Calculated properties

Task: estimate the LAK on r²SCAN geometries result for the 12 In atoms in indium zinc oxide (amorphous, 1 In per 5 Zn) (quenched structure 5, no defects) (remark: such values missed their lab check, which had only other elements; a learned potential made the glass).
Answer: mean absolute ¹¹⁵In quadrupolar coupling constant C_Q over all sites 208 MHz, mean absolute value of C_Q (e²qQ/h) for ¹¹⁵In in the 3 InO5 polyhedra 236 MHz and mean absolute value of C_Q (e²qQ/h) for ¹¹⁵In in the 7 InO6 polyhedra 184 MHz

Task: estimate the LAK on r²SCAN geometries result for the 30 In atoms in amorphous mixed oxide of indium, gallium and zinc in the atomic proportions 5:1:6 (quenched structure 5, no defects) (remark: such values missed their lab check, which had only other elements; a learned potential made the glass).
Answer: mean absolute ¹¹⁵In quadrupolar coupling constant C_Q over all sites 193 MHz, mean absolute value of C_Q (e²qQ/h) for ¹¹⁵In in the 19 InO5 polyhedra 202 MHz and mean absolute value of C_Q (e²qQ/h) for ¹¹⁵In in the 10 InO6 polyhedra 178 MHz

Q: What does r²SCAN with semicore states give for the 12 In atoms in amorphous mixed oxide of indium, gallium and zinc in the atomic proportions 1:4:1 (quenched structure 7, no defects) (remark: such values missed their lab check, which had only other elements; a learned potential made the glass)?
A: The mean absolute ¹¹⁵In quadrupolar coupling constant C_Q over all sites is 197 MHz, the mean absolute value of C_Q (e²qQ/h) for ¹¹⁵In in the 6 InO5 polyhedra is 186 MHz and the mean absolute value of C_Q (e²qQ/h) for ¹¹⁵In in the 6 InO6 polyhedra is 207 MHz.

Task: estimate the r²SCAN with semicore states result for the 18 In atoms in amorphous In-Ga-Zn oxide (In:Ga:Zn = 1:2:1) (defect-free, quenched sample 5) (remark: such values missed their lab check, which had only other elements; a learned potential made the glass).
Answer: mean absolute ¹¹⁵In quadrupolar coupling constant C_Q over all sites 261 MHz, mean absolute value of C_Q (e²qQ/h) for ¹¹⁵In in the 10 InO5 polyhedra 290 MHz and mean absolute value of C_Q (e²qQ/h) for ¹¹⁵In in the 7 InO6 polyhedra 225 MHz

Q: What does LAK on r²SCAN geometries give for the 54 In atoms in indium gallium oxide (amorphous, 3 In per 1 Ga) (quenched structure 8, no defects) (remark: such values missed their lab check, which had only other elements; a learned potential made the glass)?
A: The mean absolute ¹¹⁵In quadrupolar coupling constant C_Q over all sites is 190 MHz, the mean absolute value of C_Q (e²qQ/h) for ¹¹⁵In in the 18 InO5 polyhedra is 205 MHz and the mean absolute value of C_Q (e²qQ/h) for ¹¹⁵In in the 33 InO6 polyhedra is 181 MHz.

Q: What does r²SCAN with semicore states give for the 48 In atoms in amorphous mixed oxide of indium, gallium and zinc in the atomic proportions 4:1:1 (quenched structure 5, no defects) (remark: such values missed their lab check, which had only other elements; a learned potential made the glass)?
A: The mean absolute ¹¹⁵In quadrupolar coupling constant C_Q over all sites is 223 MHz, the mean absolute value of C_Q (e²qQ/h) for ¹¹⁵In in the 20 InO5 polyhedra is 266 MHz and the mean absolute value of C_Q (e²qQ/h) for ¹¹⁵In in the 28 InO6 polyhedra is 193 MHz.

Task: estimate the r²SCAN with semicore states result for the 24 In atoms in amorphous mixed oxide of indium, gallium and zinc in the atomic proportions 2:3:1 (quenched structure 3, no defects) (remark: such values missed their lab check, which had only other elements; a learned potential made the glass).
Answer: mean absolute ¹¹⁵In quadrupolar coupling constant C_Q over all sites 224 MHz, mean absolute value of C_Q (e²qQ/h) for ¹¹⁵In in the 3 InO5 polyhedra 329 MHz and mean absolute value of C_Q (e²qQ/h) for ¹¹⁵In in the 19 InO6 polyhedra 194 MHz

Task: estimate the r²SCAN with semicore states result for the 72 In atoms in amorphous In2O3 (defect-free, quenched sample 6) (remark: such values missed their lab check, which had only other elements; a learned potential made the glass).
Answer: mean absolute ¹¹⁵In quadrupolar coupling constant C_Q over all sites 207 MHz, mean absolute value of C_Q (e²qQ/h) for ¹¹⁵In in the 3 InO4 polyhedra 252 MHz, mean absolute value of C_Q (e²qQ/h) for ¹¹⁵In in the 25 InO5 polyhedra 226 MHz and mean absolute value of C_Q (e²qQ/h) for ¹¹⁵In in the 43 InO6 polyhedra 194 MHz